Simulation summary

rutile zinc fluoride, point defect F_i×, 24-atom cell
functional: PBE
net spin moment of the cell: 1 μB
largest spin moment on one atom: 0.435 μB

monoclinic Ni5Pt3Si8 in Pm
functional: PBE
density of states within about 0.4 eV of the Fermi level: 0.308 states/eV per atom